Computed values

[DFT-LDA] WAl (space group P-6m2), on the lattice of TiAl: density of states within about 0.2 eV of the Fermi energy = 0.652 states/eV per atom, ⟨vF⟩ = 6.057 10⁵ m/s